Simulation summary

[rev-vdW-DF2//r2SCAN+rVV10] amorphous Si3N4 surface terminated with 4.3 NH2 and 4.3 NH per nm², etch step (*N)3Si(NH2) + HF(g) + H2O(g) → (*N)3SiF + H2O(g) + NH3(g) (HF replacing NH2, with H2O as the proton's relay), initial d(Si-N) = 1.73, 1.73, 1.79, 1.79 Å at the reacting Si, 1.73 Å bond broken, cell area 1.16 nm² (remark: not checked against measurements; one patch of a glass that a learned potential made; one site of one small amorphous model; the surface is metastable, as it has a lower form): pre-reaction coadsorption energy of the two molecules (negative values indicate binding) = -1.68 eV
[RPBE//r2SCAN+rVV10] amorphous SiO2 surface with a coverage of 4.1 OH/nm², etch step (*O)3SiF + HCl(g) + H2O(g) → (*O)2SiClF + *OH + H2O(g) (HCl breaking the Si-O back bond, with H2O as the proton's relay), Si site with initial bond lengths Si-F 1.58 Å and Si-O 1.60, 1.61, 1.63 Å, breaking the 1.63 Å bond, 1.45 nm² cell (remark: not checked against measurements; one patch of a glass that a learned potential made; one site of one small amorphous model; the reference surface relaxed to a lower form; the surface is metastable, as it has a lower form): pre-reaction coadsorption energy of the two molecules (negative values indicate binding) = -0.13 eV, E(separated products) − E(separated reactants) = -0.64 eV, ΔE on going from isolated reactants to isolated products at the preferred site among those tested = -0.76 eV, adsorbed product complex energy with respect to the isolated reactants = -0.97 eV, E_des of the gaseous product = 0.33 eV
[ωB97M-V//r2SCAN+rVV10] GaN(0001), with three F for every four top Ga atoms, etch step *GaF2 + *N + HF(g) + HF(g) → *GaF2-F + *N-H + HF(g) (HF splitting its H-F bond over GaF2 and N, with a second HF as the proton's relay), 1.05 nm² supercell (remark: not checked against measurements; the polar slab has an unscreened field): ΔE_co-ads of the two molecules prior to reaction (negative means binding) = -2.33 eV
[rev-vdW-DF2//r2SCAN+rVV10] (100) surface of Si0.5Ge0.5 whose dimers each carry OH on silicon and H on germanium, on alternate sides of the row, etch step (*Ge)(*GeH)(*Si)Si(OH) + HF(g) + H2O(g) → (*GeH)(*Si)SiF(OH) + *GeH + H2O(g) (HF breaking the Si-Ge back bond, with H2O as the proton's relay), reacting Si initially bonded to O (1.66 Å), Si (2.36 Å), Ge (2.39 Å) and Ge (2.47 Å), breaking the 2.39 Å bond, cell area 1.22 nm² (remark: not checked against measurements; one random arrangement of the alloy): pre-reaction coadsorption energy of the two molecules (negative values indicate binding) = -1.21 eV, E(separated products) − E(separated reactants) = -0.60 eV, adsorbed product complex energy with respect to the isolated reactants = -1.04 eV, E_des of the gaseous product = 0.43 eV
[HSE06-D3(BJ)//r2SCAN+rVV10] Ge(100)(2×1) with two H atoms per dimer (one on each Ge), etch step (*Ge)2(*GeH)GeH + H2O(g) + H2O(g) → (*Ge)(*GeH)GeH(OH) + *GeH + H2O(g) (H2O breaking the Ge-Ge back bond, with a second H2O as the proton's relay), cell area 1.28 nm² (remark: not checked against measurements): pre-reaction coadsorption energy of the two molecules (negative values indicate binding) = -0.60 eV, E(separated products) − E(separated reactants) = 0.84 eV, adsorbed product complex energy with respect to the isolated reactants = 0.46 eV, E_des of the gaseous product = 0.37 eV
[r2SCAN+rVV10] amorphous HfO2 (6.7 OH/nm²), etch step *Hf + *OH + HCl(g) + H2O(g) → *Hf-Cl + H2O(g) + H2O(g) (HCl turning OH into H2O, with H2O as the proton's relay), 1.19 nm² supercell (remark: not checked against measurements; one patch of a glass that a learned potential made): ΔE_co-ads of the two molecules prior to reaction (negative means binding) = -1.22 eV, E_rxn, isolated reactants to isolated products = -0.58 eV, energy of the separated products relative to the separated reactants, at the most favourable site found = -0.69 eV, final-state energy before desorption, relative to the separated reactants = -1.89 eV, energy to desorb both gaseous products = 1.32 eV
[ωB97M-V//r2SCAN+rVV10] Si(100)-(2×1) slab, one OH plus one H per dimer, every OH on the same row side, etch step (*Si)2(*SiH)Si(OH) + HF(g) + HF(g) → (*Si)2(*SiH)SiF + HF(g) + H2O(g) (HF replacing OH, with a second HF as the proton's relay), 1.18 nm² supercell (remark: not checked against measurements): ΔE_co-ads of the two molecules prior to reaction (negative means binding) = -1.03 eV, E_rxn, isolated reactants to isolated products = -0.33 eV, final-state energy before desorption, relative to the separated reactants = -1.18 eV, energy to desorb both gaseous products = 0.85 eV
[rev-vdW-DF2//r2SCAN+rVV10] AlN(0001) (top-layer Al sites: 75% Al-NH2, 25% Al-NH3), etch step *Al + *NH2 + HF(g) + NH3(g) → *Al-F + NH3(g) + NH3(g) (HF turning NH2 into NH3, with NH3 as the proton's relay), cell area 1.00 nm² (remark: not checked against measurements; the polar slab has an unscreened field): pre-reaction coadsorption energy of the two molecules (negative values indicate binding) = -1.07 eV, E(separated products) − E(separated reactants) = -1.66 eV, adsorbed product complex energy with respect to the isolated reactants = 0.37 eV
[RPBE//r2SCAN+rVV10] InP(100)-(2×2), ending in P dimers with one H each, etch step *In + *PH + HF(g) + NH3(g) → *In-F + *PH-H + NH3(g) (HF splitting its H-F bond over In and PH, with NH3 as the proton's relay), 1.39 nm² supercell (remark: not checked against measurements): ΔE_co-ads of the two molecules prior to reaction (negative means binding) = -0.62 eV, E_rxn, isolated reactants to isolated products = -0.26 eV, final-state energy before desorption, relative to the separated reactants = -0.19 eV, E_des(product) = -0.07 eV